Computed values

## HCOO adsorbed on Ir(100), 1.19 nm² cell
rev-vdW-DF2 results
remark: a forced packing, past saturation
φ (coverage 10.9 nm⁻²): 7.40 eV
average Bader charge per adsorbate at a coverage of 10.9 nm⁻²: -0.42 e